[r²SCAN] AlCaAs (space group Cmcm): Al NQCC (absolute value) = 12.1 MHz, Al NQR frequency ν_NQR (highest line) = 3.28 MHz, electric field gradient Vzz at As = -7.09 ×10²¹ V/m², η of the EFG at As = 0.17, As NQCC (absolute value) = 53.3 MHz, As NQR frequency ν_NQR (highest line) = 26.8 MHz
[r²SCAN] PuNdRb₂O₆ (space group Fm-3m): volume per atom = 16.7 Å³/atom
[r²SCAN] Ba3CaSn2O9 (space group P-3m1): N_5d(EF) of Ba in states/(eV·Ba atom) = 0.049, N_3d(EF) of Ca in states/(eV·Ca atom) = 0.033, N_5s(EF) of Sn in states/(eV·Sn atom) = 0.00, N_5p(EF) of Sn in states/(eV·Sn atom) = 0.007, N_2p(EF) of O in states/(eV·O atom) = 0.70
[HSE] TaMnNiO₆ (space group P4₂nm): calculated direct band gap = 1.48 eV
[r²SCAN] Cu₃PdLa₃ (space group Imm2) (remark: metallic, and in good metals electrons carry most of the heat): bulk-to-shear modulus ratio = 4.03, longitudinal speed of sound = 3.16 km s⁻¹, transverse elastic wave velocity vt = 1.36 km s⁻¹, average sound velocity = 1.54 km s⁻¹, Debye temperature = 159 K, κL,min = 0.39 W/mK
[r²SCAN] PdSb₂O₆ (space group P4₂/mnm): C11 = 240 GPa, C12 = 175 GPa, C13 = 139 GPa, C33 = 404 GPa, C44 = 73.1 GPa, C66 = 184 GPa
[r2SCAN+U] Rb2CuCl2F2 (space group I4/mmm): mean Rb Bader volume = 24.3 Å^3, mean Cu Bader volume = 10.2 Å^3, mean Cl Bader volume = 31.6 Å^3, mean F Bader volume = 13.9 Å^3
[r²SCAN] Ti2Mn3Fe (space group P63/mmc): N_3d(EF) of Ti in states/(eV·Ti atom) = 0.72, N_3d(EF) of Mn in states/(eV·Mn atom) = 0.57, N_3d(EF) of Fe in states/(eV·Fe atom) = 0.49
[r²SCAN] Sn₄InMg₅ (space group P4/mmm): calculated electronic band gap Eg with SOC included = 0.00 eV
[r²SCAN] Cu₅Ni₅Sr₂ (space group Pmmm): 3d-projected electron count per Ni site in the occupied bands = 9.0, EF-referenced center of mass of the occupied Ni 3d partial DOS = -1.32 eV, 3d-projected electron count per Cu site in the occupied bands = 9.8, EF-referenced center of mass of the occupied Cu 3d partial DOS = -2.94 eV
[HSE] Cu₃Ba₆N₅ (space group P4₂mc): calculated direct band gap = 1.53 eV, calculated electronic band gap Eg with SOC included = 1.29 eV
[r²SCAN] Ga₂In (space group Imma): CIELAB lightness = 94, CIELAB a* = 0.00, b* coordinate in CIELAB colour space = 0.00, metric chroma C*ab = 0.00
[r²SCAN] VZnEu₂O₂S₂ (space group P3m1): formation enthalpy = -2.08 eV per atom
[r²SCAN] Pu₂Sr₃BaN₆ (space group C2/m): convex hull distance ΔE_hull = 46 meV atom⁻¹, cohesive energy = 4.63 eV per atom, mass per unit volume = 7.57 g/cm³, DFT+SOC formation energy = -1.117 eV per atom
[r²SCAN] Zn₆PdBa₂ (space group P-3m1): small-sphere absorption in water over the 400–700 nm range = 26 μm²/μm³, small-sphere absorption in water over the 700–1350 nm range = 5.0 μm²/μm³
[r²SCAN] AlPdLa (space group P-62m): 5d-projected electron count per La site in the occupied bands = 2.2, EF-referenced center of mass of the occupied La 5d partial DOS = -2.27 eV, 4f-projected electron count per La site in the occupied bands = 0.2, EF-referenced center of mass of the occupied La 4f partial DOS = -1.88 eV, 4d-projected electron count per Pd site in the occupied bands = 9.2, EF-referenced center of mass of the occupied Pd 4d partial DOS = -3.54 eV
[HSE] Zn₃HoP₃ (space group P6₃/mmc) (remark: 4f levels left out): calculated band gap = 0.79 eV
[r²SCAN] Ti₂ScN (space group Cmmm): total magnetic moment per atom = 0.00 Bohr magnetons per atom
[r²SCAN] La₄ON₃ (space group Cmmm): average partial charge on lanthanum by Bader partitioning = 1.74 e, average partial charge on oxygen by Bader partitioning = -1.46 e, average partial charge on nitrogen by Bader partitioning = -1.84 e
[r2SCAN+rVV10] CuFr₂AsI₆ (space group Fm-3m): volume per atom = 37.6 Å³/atom
[r2SCAN+rVV10] OsBrCl₄ (space group P-1): Os-site μ_spin magnitude (incl. SOC) = 1.34 Bohr magnetons
[r²SCAN] NdSO₅H (space group P2₁/c): energy offset between the first and second valence bands = 0.00 eV
[r2SCAN+U+rVV10] Co₂AgK₃Br₈ (space group P-3m1): electron DOS effective mass = 5.9 mₑ, conduction-band effective DOS at room temperature = 3.6e+20 per cm³, energy of the next same-spin conduction band above the lowest conduction band = 0.10 eV, hole effective mass = 1.9 mₑ, hole DOS effective mass = 3.9 mₑ, NV (300 K) = 1.9e+20 per cm³
[r2SCAN+rVV10] Sr2PuCl8 (space group C2/m): hole effective mass mh* at 2° from the (100) normal = 1.1 mₑ, mh* (2° from c) = 3.6 mₑ, mh* (∥ b) = 8.8 mₑ